Crystal; Space group; Functional; Result
As4Sb2Sr3Zn6; C2/m; PET-OMAD-S (machine-learned potential); "shear modulus (Hill average) 27.18 GPa; Young's modulus (Hill average) 69.88 GPa; highest zone-centre vibration of the computed cell 210.0 cm⁻¹; energy of mixing from SrZn2Sb2 and SrZn2As2 in the P-3m1 structure 8.855 meV/atom; Poisson's ratio (Hill average) 0.285; longitudinal speed of sound in a polycrystal 3.986 km/s"
Cd6S6Se3TeZn4; P1; Stillinger-Weber (force field); "shear modulus (Hill average) 34.47 GPa; Young's modulus (Hill average) 88.36 GPa; highest zone-centre vibration of the computed cell 438.6 cm⁻¹; energy of mixing from Cd3Zn2S3Se2 and Cd3Zn2S3Te2 in the Cm structure -1.849 meV/atom; Poisson's ratio (Hill average) 0.282; longitudinal speed of sound in a polycrystal 4.723 km/s"
Cs2CaZnBr6; Fm-3m; PBE+D3; "shear modulus (Hill average) 13.85 GPa; Young's modulus (Hill average) 35.64 GPa; elastic constant C11 43.50 GPa; elastic constant C12 19.92 GPa; elastic constant C44 15.43 GPa"
HfN4Zr3; Pm-3m; PET-OMAD-S (machine-learned potential); "shear modulus (Hill average) 141.2 GPa; Young's modulus (Hill average) 356.3 GPa; highest zone-centre vibration of the computed cell 513.9 cm⁻¹; energy of mixing from HfN and ZrN in the Fm-3m structure -0.652 meV/atom; Poisson's ratio (Hill average) 0.261; longitudinal speed of sound in a polycrystal 6.954 km/s"